DFT results

## CuScSn2O6 [#38]
TPSS results
remark: doubtful: it includes the strain energy of another functional's geometry
formation energy per atom: -1.63 eV atom⁻¹

## Ge2SnTiO6 [#160]
DFT (PBEsol) results
mean atomic volume: 12.8 Å³/atom